Computed values

TeAsCl (P3m1) | DD-r²SCANH | calculated smallest direct gap: 1.864 eV